Calculated properties

| crystal | space group | case | method | remark | result |
|---|---|---|---|---|---|
| monoclinic TaAu$_{4}$ | C2/m, No. 12 | - | SevenNet-l3i5 (machine-learned potential) | doubtful: it relaxed to a cell whose proportions differ from the given one's by over 8% | elastic-constant Debye temperature T$_{D}$ 119.6 K |
| hexagonal TiAgSn | P6$_{3}$/mmc, No. 194 | - | PBEsol | - | ρ × λ (directional average) 23.53 10⁻¹⁶ Ω m²; product of resistivity and electron mean free path in the ab plane 45.21 10⁻¹⁶ Ω m²; ρλ along the c-axis 12.01 10⁻¹⁶ Ω m²; VRH Poisson's ratio 0.332; longitudinal wave speed c$_{L}$ in a polycrystal 4.576 km/s; S-wave velocity of the polycrystalline material 2.293 km/s |
| orthorhombic ordered Ba$_{0.75}$Ca$_{0.25}$Te | Cmmm, No. 65 | - | PBEsol | - | lowest q = 0 optical phonon frequency ν$_{opt}$ (minus sign if imaginary) 41.53 1/cm; mean electronic dielectric constant ε$_{∞}$ 6.472; directionally averaged long-wavelength refractive index 2.544 |
| rhombohedral ordered InP$_{0.5}$As$_{0.5}$ | R3m, No. 160 | +3% biaxial strain in the (0001) plane, other dimensions held | r²SCAN | without LO-TO splitting | ω$_{max}$(Γ) 308 1/cm |
| trigonal AcCuSeO$_{6}$ | P312, No. 149 | on the lattice of AcCuTeO6 | r²SCAN | doubtful: two programs disagree under PBEsol | maximum local spin moment 0.973 μB |
| monoclinic BiSbS$_{2}$Te | Cm, No. 8 | - | r²SCAN+D3(BJ) | - | ω$_{max}$(Γ) of the simulation cell 255.5 1/cm |
| tetragonal Li$_{2}$BeSiTe$_{4}$ | I-4, No. 82 | at 2 GPa | SG4 | - | mean electronic dielectric constant ε$_{∞}$ 7.386; directionally averaged long-wavelength refractive index 2.718; linear birefringence (e-ray index minus o-ray index) 0.082 |
| monoclinic ordered Sr$_{2}$Se$_{0.5}$S$_{2.5}$ | Cm, No. 8 | - | PET-OMAD-S (machine-learned potential) | - | lowest q = 0 optical phonon frequency ν$_{opt}$ (minus sign if imaginary) 54.10 1/cm |
| Sr4Sn2SiGe3 | Cm | - | PBEsol | - | mean atomic volume 27.0 Å³/atom |
| orthorhombic Ga (gallium) | Cmcm, No. 63 | at 12 GPa | r²SCAN | - | density of states within about 0.2 eV of the Fermi energy 0.299 states/eV per atom |
| monoclinic GaBr$_{2}$ (gallium(II) bromide) | C2/m, No. 12 | - | r²SCAN+D3(BJ) | - | mean atomic volume 32.1 Å³/atom |
| monoclinic Pb$_{2}$SnZnSe$_{4}$ | Pm, No. 6 | on the lattice of Pb2SnZnS4 | HSE06 | - | computed energy gap 1.06 eV |
| tetragonal LaCuZnGa$_{2}$ | I-4m2, No. 119 | - | MACE-MPA-0 (machine-learned potential) | - | G$_{H}$ 36.99 GPa; Young's modulus E in the Hill approximation 94.35 GPa; c$_{11}$ 133.4 GPa; c$_{12}$ 26.14 GPa; c$_{13}$ 54.72 GPa; c$_{33}$ 92.85 GPa |
| rhombohedral BaIrNiAg | R3m, No. 160 | - | r²SCAN | - | heat of formation 0.02 eV per atom |
| rhombohedral In$_{3}$As$_{2}$ | R-3m, No. 166 | - | PET-OMAD-S (machine-learned potential) | - | lowest q = 0 optical phonon frequency ν$_{opt}$ (minus sign if imaginary) 63.91 1/cm |
| orthorhombic W$_{2}$Al$_{2}$S$_{7}$O | Imm2, No. 44 | - | r²SCAN | - | heat of formation -0.90 eV per atom |